Simulation summary

Formula & Space group & System & observed & Theory & Remark & Result \\
\hline
IrGaO4 & I41md & substitutional carbon on the oxygen site (next to 2 Ga and 1 Ir), 6.25% C & - & PBEsol & - & density of states within about 0.4 eV of the Fermi level 0.366 states/eV per atom \\
NiCu8Al3 & C2 & substitutional lithium on the copper site (site 5 of 5), 1 in 32 & - & PBEsol & - & substitution energy 0.11 eV \\
(010)-oriented LiSeAsS surface & Cm & 5.3 Å film & - & PBEsol & - & mean distance to the nearest neighbour 2.336 Å; distance between the film's outermost nuclei 2.778 Å; shortest distance between two atoms 2.196 Å \\
PtPdAuBi & F-43m & neutral bismuth vacancy, 32-atom cell, from the pure elements & - & HSE06 & doubtful: it includes the strain energy of another functional's geometry & formation energy 1.50 eV \\
Sr2Ag4SbAs3 & P-4m2 & neutral arsenic vacancy (8-fold site), 30-atom cell & - & PBEsol & - & density of states within about 0.4 eV of the Fermi level 0.239 states/eV per atom \\
(110)-oriented MnPd3Ga2 surface & P4/mmm & 8.9 Å film & - & HSE06 & doubtful: it includes the strain energy of another functional's geometry & surface energy 1.00 J/m2 \\
Fe3GaSi2 & P6/mmm & neutral interstitial carbon atom, 36-atom cell, from the pure elements & - & r2SCAN & - & formation energy 2.57 eV \\
(100)-oriented ordered InCl0.6I0.4 surface & C2/m & 19.0 Å film & - & WC & - & electron affinity 3.35 eV \\
CuMnSeTe & Cm & neutral manganese antisite on the copper site, 32-atom cell, from the pure elements & - & PET-OMat-S (machine-learned potential) & - & formation energy -0.17 eV \\
(100)-oriented SrPd2InSn surface & P4/nmm & 4.7 Å film & - & PBEsol & - & mean distance to the nearest neighbour 2.740 Å; distance between the film's outermost nuclei 3.429 Å; shortest distance between two atoms 2.643 Å \\
BaSr3Pd & I4mm & - & - & PET-OMAD-S (machine-learned potential) & - & formation energy -0.26 eV/atom \\
(001)-oriented Ti2In surface & Cmcm & 12.0 Å film & - & PBEsol & - & density of states within about 0.2 eV of the Fermi level 1.492 states/eV per atom \\
K2MgCl2I2 & I4/mmm & neutral magnesium vacancy, 35-atom cell & - & PBEsol & - & net spin moment of the cell 1.994 μB; largest spin moment on one atom 0.349 μB \\
Y2IrAuC & P4/mmm & - & - & optB86b-vdW & - & density of states within about 0.4 eV of the Fermi level 0.388 states/eV per atom \\
orpiment (As2S3) & - & - & band gap 2.5 eV (monoclinic) & rVV10 & - & computed widest gap near the Fermi level 1.651 eV; computed gap between filled and empty levels 1.651 eV \\
Hf3Zr4CN6 & P1 & O substituting for N (site 1 of 6), 1 in 12 & - & HISS & - & density of states within about 0.4 eV of the Fermi level 0.234 states/eV per atom \\
FeMoO4 & F-43m & substitutional sulfur on the oxygen site, 1 in 16 & - & HSE06 & - & density of states within about 0.4 eV of the Fermi level 0.000 states/eV per atom; net spin moment of the cell 16 μB; largest spin moment on one atom 3.483 μB \\
PtNb2S4Se2 & C2/m & sheet, 2 layers & - & r²SCAN+D3(BJ) & - & mean distance to the nearest neighbour 2.425 Å; height between the outermost atoms 9.510 Å; mean spacing of the layers 5.982 Å \\
(001)-oriented MgZr2N3 surface & Pnma & 4.8 Å film & - & HSEsol & - & computed band gap 0.00 eV \\
CuInCrS4 & Imma & - & - & PBEsol & - & density of states within about 0.4 eV of the Fermi level 0.560 states/eV per atom; spin polarisation near the Fermi level 52.21 %; largest spin moment on one atom 2.450 μB \\
Zr6RhBi2 & P-62m & substitutional germanium on the bismuth site, 1 in 6 & - & HSE06 & - & density of states within about 0.4 eV of the Fermi level 0.606 states/eV per atom \\
ZrPt7Si2 & I4/mmm & - & - & PBEsol & - & bulk modulus 240 GPa \\
MgBeCd2Te4 & Cm & (010) surface, 8.8 Å film & - & PBEsol & - & surface energy 0.27 J/m2 \\
(100)-oriented CaMnF6 surface & C2/m & 3.9 Å film & - & HSEsol & - & net magnetic moment 0.38 μB/atom \\
IrNiSe4 & C2/m & - & - & HSEsol & - & computed band gap 0.00 eV \\
CaCu2GaGe & Imm2 & - & - & LDA & doubtful: it includes the strain energy of another functional's geometry & formation energy -0.34 eV/atom \\
Na4InRh3Se8 & R-3m & - & - & DSH & - & computed band gap 1.66 eV \\
(110)-oriented Mg13Mn surface & C2/m & 14.2 Å film & - & LDA & not the ground state & density of states within about 0.2 eV of the Fermi level 0.557 states/eV per atom; largest spin moment on one atom 3.340 μB \\
PdTe2 & Pnma & neutral interstitial carbon atom, 24-atom cell, Te-rich & - & PBEsol & - & formation energy 3.93 eV \\
(100)-oriented U2Fe2Sn surface & P4/mbm & 10.8 Å film & - & PBEsol & - & surface energy 1.85 J/m2 \\
(001)-oriented Zr2RhAu6 surface & C2/m & 12.5 Å film & - & r²SCAN+rVV10 & doubtful: it includes the strain energy of another functional's geometry & surface energy 1.84 J/m2 \\
Ta5Pt & C2/m & (100) surface, 19.3 Å film & - & PBEsol & - & density of states within about 0.2 eV of the Fermi level 0.919 states/eV per atom \\